Li2Ag [P6/mmm] / GGA-PBE / E_form: -0.2 eV per atom
Tl2PbSe3 [No. 12] / rSCAN (remark: doubtful: it includes the strain energy of another functional's geometry) / E_form: -0.4 eV per atom
GeO2 [I-4m2] / PBE+D3(BJ) / E_form: -1.5 eV per atom; vs experimental value: GeO2 (amorphous): formation enthalpy = -540 kJ/mol
LaLi2Al3 [No. 191] / GGA-PBEsol / E_form: -0.3 eV per atom
Bi3Sb3Te4Se2 [No. 156] / GGA-PBE (remark: doubtful: it includes the strain energy of another functional's geometry) / E_form: -0.1 eV per atom
HfZrAu2Al2 [No. 189] / revTPSS (remark: doubtful: it includes the strain energy of another functional's geometry) / E_form: -0.6 eV per atom
Hg2ZnTe3 [No. 5] / GGA-PBEsol / E_form: -0.2 eV per atom
ordered MgS0.5Se0.5 [No. 160] / PET-OMAD-S (machine-learned potential) / E_form: -1.3 eV per atom